Calculated properties

We ran r2SCAN+rVV10 on the reaction O-AlMe2* + H2O2 → O-AlMe(OMe)* + H2O (oxidant's insertion; following O-H* + AlMe3 → O-AlMe2* + CH4; the grafted Al is bonded to one O and one OH of the surface) on α-cristobalite SiO2(101) with 4.9 single silanols per nm² (1.63 nm² cell) and found that its new Al-O bond length in the product is 1.74 Å and its new C-O bond length in the product is 1.42 Å. We ran HSE06 on the Ta_Hf–C_O center in m-HfO2 (charge -2, spin 1/2, on the O site with 4 Hf at a mean 2.20 Å, about C1 symmetry, nucleus: C with 1 Ta at 2.03 Å and 3 Hf at 2.14 to 2.19 Å, part of the defect, 2.03 Å from the atom with the most spin) and found that its smallest-magnitude principal value of the ¹³C hyperfine tensor is -7.92 MHz, its intermediate-magnitude principal value of the ¹³C hyperfine tensor is -14.8 MHz, its largest-magnitude principal component of the carbon-13 HFC tensor is -17.8 MHz and its core-polarization contribution to the ¹³C isotropic hyperfine coupling constant is 1.49 MHz.